{"formula": "diamond cubic Si", "sg": "Fd-3m", "case": "As on Si's site next to interstitial N, charge 0", "xc": "r²SCAN", "remark": "such values missed their lab check; one k-point can split like atoms by about 0.3 eV; the frozen core may make Si's shifts 10 to 20% too large", "Si 2p initial-state CLS (binding-energy scale, perfect-crystal reference) of one atom at a distance of 4.2 Å from the defect centre [eV]": 0.20, "Si 2p initial-state CLS (binding-energy scale, perfect-crystal reference) of one atom at a distance of 4.4 Å from the defect centre [eV]": -0.07, "mean initial-state Si 2p binding energy shift of 2 atoms at 4.8 Å from the defect centre, relative to the pristine crystal [eV]": -0.26, "Si 2p initial-state CLS (binding-energy scale, perfect-crystal reference) of one atom at a distance of 5.5 Å from the defect centre [eV]": 0.02}
{"formula": "alpha-quartz SiO₂", "case": "C_{O}–Al_{Si} complex, charge state +1", "xc": "r²SCAN", "remark": "such values missed their lab check", "initial-state Si 2p core-level binding-energy shift relative to the perfect crystal (single atom 3.4 Å from the defect center, lower value of the 2 inequivalent sites at that distance) [eV]": 0.32, "initial-state Si 2p core-level shift (CLS, binding-energy scale) from pristine bulk for one atom in the shell 3.4 Å from the defect center, higher in value of the shell's 2 site classes [eV]": 1.46, "O 1s initial-state CLS (binding-energy scale, perfect-crystal reference) of one atom at a distance of 3.4 Å from the defect centre [eV]": 1.00, "O 1s initial-state CLS (binding-energy scale, perfect-crystal reference) of one atom at a distance of 3.6 Å from the defect centre [eV]": 1.19, "O 1s initial-state CLS (binding-energy scale, perfect-crystal reference) of one atom at a distance of 3.8 Å from the defect centre [eV]": 0.98, "O 1s initial-state CLS (binding-energy scale, perfect-crystal reference) of one atom at a distance of 3.9 Å from the defect centre [eV]": 1.01}
{"formula": "beta-Si₃N₄", "case": "Sn_{Si}, charge state 0", "xc": "r²SCAN", "remark": "such values missed their lab check; the frozen core may make Si's shifts 10 to 20% too large", "initial-state Si 2p core-level binding energy shift relative to the pristine crystal, averaged over 2 atoms at 3.0 Å from the defect center (lower value of 2 inequivalent site types at that distance) [eV]": -0.13, "initial-state Si 2p core-level shift (CLS, binding-energy scale) from pristine bulk for one atom in the shell 3.0 Å from the defect center, higher in value of the shell's 2 site classes [eV]": -0.07, "initial-state Si 2p core-level binding-energy shift relative to the perfect crystal (single atom 3.1 Å from the defect center, lower value of the 2 inequivalent sites at that distance) [eV]": -0.17, "initial-state Si 2p core-level binding energy shift relative to the pristine crystal, averaged over 2 atoms at 3.1 Å from the defect center (higher value of 2 inequivalent site types at that distance) [eV]": -0.08, "mean initial-state Si 2p binding energy shift of 2 atoms at 3.2 Å from the defect centre, relative to the pristine crystal [eV]": -0.14}